Task: estimate the PBE result for AgCdInSb2 (Cmc21) (-1% biaxial strain in the (001) plane).
Answer: electronic DOS in a window of about ±0.2 eV centered on the Fermi energy 0.365 states/eV per atom, E_strain 1.340 meV/atom and mean in-plane stress (negative in compression) -0.799 GPa

Q: What does rSCAN give for TiMoS₃ (#11) ((001) in-plane biaxial strain of -2.25%)?
A: The electronic DOS in a window of about ±0.2 eV centered on the Fermi energy is 0.332 states/eV per atom.

Q: What does PBE+D3(BJ) give for CaHgCl₃ (#161)?
A: The electronic DOS in a window of about ±0.2 eV centered on the Fermi energy is 0.522 states/eV per atom.

Q: What does SCAN give for Ni₃In₃Sn₂ (#6)?
A: The electronic DOS in a window of about ±0.2 eV centered on the Fermi energy is 0.412 states/eV per atom.

Task: estimate the WC result for MnFePt₆ (#123).
Answer: electronic DOS in a window of about ±0.2 eV centered on the Fermi energy 0.841 states/eV per atom, spin polarization around the Fermi energy 0.53 % and largest local magnetic moment (spin contribution) 3.643 Bohr magnetons

Q: What does LDA give for FePd (iron palladium) (#166) ((101̄0) in-plane biaxial strain of -3%)?
A: The electronic DOS in a window of about ±0.2 eV centered on the Fermi energy is 0.963 states/eV per atom, the average Fermi velocity is 3.540 10⁵ m/s, the spin polarization around the Fermi energy is -70.51 %, the largest local magnetic moment (spin contribution) is 2.809 Bohr magnetons, the E_strain is 27.64 meV/atom and the mean in-plane stress (negative in compression) is -11.80 GPa.
When unstrained FePd (P4/mmm) is measured, the ordered moment is 2.9 μB (for Fe, neutron diffraction).

Q: What does AM05+SOC give for MnP-type iridium monosilicide (under +6.75% shear between [100] and [010])?
A: The electronic DOS in a window of about ±0.2 eV centered on the Fermi energy is 0.394 states/eV per atom.

Task: estimate the r2SCAN result for AlBNP (Cm) (+0.5% uniaxial strain along [001]).
Answer: electronic DOS in a window of about ±0.2 eV centered on the Fermi energy 0.048 states/eV per atom, E_strain 0.225 meV/atom and tension-positive uniaxial stress 1.185 GPa